Simulation summary

Formula & System & Theory & Remark & Forward activation energy [eV] & Back-reaction barrier, E$_b$,rev [eV] & E$_{FS}$ − E$_{IS}$ [eV] \\
\hline
a Si dangling bond (backed by two Si and one O) near the interface of SiO2 on Si(001) & 1.2 Å into the Si from interface 1, total charge 0, reaction: Si-Cl + H2O → Si-OH + HCl & r2SCAN meta-GGA & one path at one site in one model; an end point may not be fully relaxed; not checked against measurements & 1.23 & 0.14 & 1.10 \\